Ga-Zn-O in the amorphous phase (Ga:Zn at. ratio 1:5), O atom (neighbours Ga at 1.89 Å (which has 4 O), Zn at 1.92 Å (3 O), Zn at 2.06 Å (4 O), Zn at 2.29 Å (4 O); 2.72 Å from the defect) at an O vacancy (charge +2; the missing O was bonded to 1 Ga and 3 Zn; nearest metals Zn at 2.0 Å, Zn at 2.4 Å, Zn at 2.6 Å, Ga at 2.6 Å and Zn at 3.0 Å), 1 eV broadening, energy scale calibrated to ZnO's measured peak; r2SCAN with a full core hole (remark: not checked against measurements; a learned potential made the glass); X-ray absorption cross-section σ at O K-edge peak 1 of 3 1.27 Mb; O K-edge absorption cross section at the 2nd of 3 peaks 0.86 Mb; O K-edge XAS peak height (absolute cross section, 3rd of 3 peaks) 0.50 Mb
amorphous 1:4:1 indium-gallium-zinc oxide, O atom (neighbours Ga at 1.89 Å (which has 4 O), Ga at 1.94 Å (4 O), Ga at 2.00 Å (6 O), Zn at 2.26 Å (5 O)), defect-free, quenched sample 8, 1 eV broadening, energy scale calibrated to ZnO's measured peak; r2SCAN with a full core hole (remark: not checked against measurements; a learned potential made the glass); X-ray absorption cross-section σ at O K-edge peak 1 of 2 1.27 Mb; O K-edge absorption cross section at the 2nd of 2 peaks 0.93 Mb
low-density a-InGaZnO4 (ρ = 5.53 g/cm³), O atom (neighbours Zn at 1.87 Å (which has 3 O), Zn at 1.90 Å (4 O), In at 2.07 Å (4 O)), defect-free, quenched sample 8, 1 eV broadening, energy scale calibrated to ZnO's measured peak; LAK with a full core hole on r2SCAN geometries (remark: not checked against measurements; a learned potential made the glass); X-ray absorption cross-section σ at O K-edge peak 1 of 4 0.90 Mb; O K-edge absorption cross section at the 2nd of 4 peaks 0.75 Mb; O K-edge XAS peak height (absolute cross section, 3rd of 4 peaks) 0.48 Mb; O K-edge XAS intensity at the top of peak 4 of 4 (as a cross section) 0.50 Mb
amorphous 2:3:1 indium-gallium-zinc oxide, mean spectrum of 8 random O atoms, defect-free, quenched sample 4, 1 eV broadening, energy scale calibrated to ZnO's measured peak; r2SCAN with a full core hole (remark: not checked against measurements; a learned potential made the glass); X-ray absorption cross-section σ at O K-edge peak 1 of 2 0.83 Mb; O K-edge absorption cross section at the 2nd of 2 peaks 0.88 Mb
amorphous 2:1:3 indium-gallium-zinc oxide, O atom (neighbours Ga at 1.84 Å (which has 4 O), Zn at 2.00 Å (4 O), In at 2.14 Å (6 O), In at 2.36 Å (6 O)), defect-free, quenched sample 5, 1 eV broadening, energy scale calibrated to ZnO's measured peak; r2SCAN with a full core hole (remark: not checked against measurements; a learned potential made the glass); X-ray absorption cross-section σ at O K-edge peak 1 of 3 1.13 Mb; O K-edge absorption cross section at the 2nd of 3 peaks 0.81 Mb; O K-edge XAS peak height (absolute cross section, 3rd of 3 peaks) 0.64 Mb
Ga-Zn-O in the amorphous phase (Ga:Zn at. ratio 2:1), O atom (neighbours Ga at 1.99 Å (which has 5 O), Zn at 1.99 Å (4 O), Ga at 2.02 Å (5 O), Zn at 2.13 Å (4 O)), defect-free, quenched sample 4, 1 eV broadening, energy scale calibrated to ZnO's measured peak; r2SCAN with a full core hole (remark: not checked against measurements; a learned potential made the glass); X-ray absorption cross-section σ at O K-edge peak 1 of 2 1.56 Mb; O K-edge absorption cross section at the 2nd of 2 peaks 0.60 Mb
In-Ga-O in the amorphous phase (In:Ga at. ratio 1:2), O atom (neighbours Ga at 1.87 Å (which has 4 O), Ga at 1.89 Å (4 O), Ga at 1.93 Å (4 O); 1.67 Å from the defect) at an O vacancy (charge +2; the missing O was bonded to 1 In and 2 Ga; nearest metals Ga at 2.0 Å, Ga at 2.1 Å, In at 2.2 Å, Ga at 3.3 Å and Ga at 3.5 Å), 1 eV broadening, energy scale calibrated to ZnO's measured peak; r2SCAN with a full core hole (remark: not checked against measurements; a learned potential made the glass); X-ray absorption cross-section σ at O K-edge peak 1 of 2 1.48 Mb; O K-edge absorption cross section at the 2nd of 2 peaks 1.11 Mb
amorphous In-Ga-Zn oxide (In:Ga:Zn = 1:3:2), O atom (neighbours Ga at 1.90 Å (which has 4 O), Zn at 2.10 Å (4 O), In at 2.22 Å (5 O), In at 2.26 Å (6 O); 2.76 Å from the defect) at an O vacancy (charge +2; the missing O was bonded to 2 In, 1 Ga and 1 Zn; nearest metals Zn at 2.2 Å, In at 2.3 Å, In at 2.3 Å, Ga at 2.9 Å and Ga at 3.2 Å), 1 eV broadening, energy scale calibrated to ZnO's measured peak; LAK with a full core hole on r2SCAN geometries (remark: not checked against measurements; a learned potential made the glass); X-ray absorption cross-section σ at O K-edge peak 1 of 3 1.02 Mb; O K-edge absorption cross section at the 2nd of 3 peaks 0.88 Mb; O K-edge XAS peak height (absolute cross section, 3rd of 3 peaks) 0.46 Mb
amorphous 10:1:1 indium-gallium-zinc oxide, O atom (of a hydroxyl; neighbours In at 2.14 Å (which has 5 O), In at 2.20 Å (6 O); H at 0.977 Å; 0.98 Å from the defect) at interstitial H (charge +1; as a hydroxyl; nearest metals In at 2.6 Å, Ga at 2.7 Å, In at 2.7 Å, In at 3.3 Å and In at 3.4 Å), 1 eV broadening, energy scale calibrated to ZnO's measured peak; LAK with a full core hole on r2SCAN geometries (remark: not checked against measurements; a learned potential made the glass; includes a lasting rearrangement of the glass); X-ray absorption cross-section σ at O K-edge peak 1 of 3 1.35 Mb; O K-edge absorption cross section at the 2nd of 3 peaks 1.02 Mb; O K-edge XAS peak height (absolute cross section, 3rd of 3 peaks) 0.35 Mb
In-Ga-O in the amorphous phase (In:Ga at. ratio 1:5), O atom (neighbours Ga at 1.81 Å (which has 4 O), Ga at 1.91 Å (4 O), Ga at 2.01 Å (6 O); 3.63 Å from the defect) at an O vacancy (charge 0; the missing O was bonded to 3 Ga; nearest metals Ga at 1.4 Å, Ga at 1.8 Å, Ga at 2.2 Å, Ga at 3.4 Å and Ga at 3.4 Å), 1 eV broadening, energy scale calibrated to ZnO's measured peak; LAK with a full core hole on r2SCAN geometries (remark: not checked against measurements; a learned potential made the glass); X-ray absorption cross-section σ at O K-edge peak 1 of 4 1.11 Mb; O K-edge absorption cross section at the 2nd of 4 peaks 0.69 Mb; O K-edge XAS peak height (absolute cross section, 3rd of 4 peaks) 1.19 Mb; O K-edge XAS intensity at the top of peak 4 of 4 (as a cross section) 0.56 Mb
amorphous Ga-Zn oxide (Ga:Zn = 1:1), O atom (neighbours Ga at 1.83 Å (which has 4 O), Zn at 1.90 Å (3 O), Zn at 1.96 Å (4 O)), defect-free, quenched sample 5, 1 eV broadening, energy scale calibrated to ZnO's measured peak; LAK with a full core hole on r2SCAN geometries (remark: not checked against measurements; a learned potential made the glass); X-ray absorption cross-section σ at O K-edge peak 1 of 3 0.97 Mb; O K-edge absorption cross section at the 2nd of 3 peaks 0.90 Mb; O K-edge XAS peak height (absolute cross section, 3rd of 3 peaks) 0.37 Mb
In-Ga-O in the amorphous phase (In:Ga at. ratio 3:1), O atom (neighbours In at 2.06 Å (which has 5 O), In at 2.09 Å (6 O), In at 2.11 Å (5 O)), defect-free, quenched sample 6, 1 eV broadening, energy scale calibrated to ZnO's measured peak; r2SCAN with half a core hole (remark: not checked against measurements; a learned potential made the glass); X-ray absorption cross-section σ at O K-edge peak 1 of 3 1.17 Mb; O K-edge absorption cross section at the 2nd of 3 peaks 0.90 Mb; O K-edge XAS peak height (absolute cross section, 3rd of 3 peaks) 0.80 Mb
In-Ga-O in the amorphous phase (In:Ga at. ratio 2:1), O atom (neighbours In at 2.07 Å (which has 7 O), In at 2.20 Å (6 O), In at 2.22 Å (6 O), In at 2.44 Å (6 O)), defect-free, quenched sample 8, 1 eV broadening, energy scale calibrated to ZnO's measured peak; r2SCAN with half a core hole (remark: not checked against measurements; a learned potential made the glass); X-ray absorption cross-section σ at O K-edge peak 1 of 3 1.00 Mb; O K-edge absorption cross section at the 2nd of 3 peaks 0.83 Mb; O K-edge XAS peak height (absolute cross section, 3rd of 3 peaks) 1.03 Mb
In-Zn-O in the amorphous phase (In:Zn at. ratio 2:1), O atom (neighbours In at 2.13 Å (which has 5 O), In at 2.16 Å (6 O), In at 2.18 Å (6 O)), defect-free, quenched sample 3, 1 eV broadening, energy scale calibrated to ZnO's measured peak; r2SCAN with a full core hole (remark: not checked against measurements; a learned potential made the glass); X-ray absorption cross-section σ at O K-edge peak 1 of 4 1.04 Mb; O K-edge absorption cross section at the 2nd of 4 peaks 0.83 Mb; O K-edge XAS peak height (absolute cross section, 3rd of 4 peaks) 0.76 Mb; O K-edge XAS intensity at the top of peak 4 of 4 (as a cross section) 0.32 Mb
amorphous 3:2:1 indium-gallium-zinc oxide, O atom (of a hydroxyl; neighbours Zn at 1.97 Å (which has 5 O), Zn at 2.16 Å (4 O), In at 2.22 Å (6 O); H at 0.984 Å; 0.98 Å from the defect) at interstitial H (charge +1; as a hydroxyl; nearest metals Zn at 2.4 Å, In at 2.5 Å, Zn at 2.5 Å, Ga at 2.6 Å and Zn at 2.7 Å), 1 eV broadening, energy scale calibrated to ZnO's measured peak; r2SCAN with half a core hole (remark: not checked against measurements; a learned potential made the glass); O K-edge peak absorption cross section (single peak) 1.44 Mb